Calculated properties

r²SCAN (on a learned potential's structures, which DFT didn't relax again where its forces were small, with any size correction from that potential's own relaxations) run on hexagonal Ba3Ge4Ta6O26 [P-62m], ion: O, by: vacancy, charge: 0, directions: 3 finished: O vacancy migration barrier for 3D diffusion in a neutral cell = 3.80 eV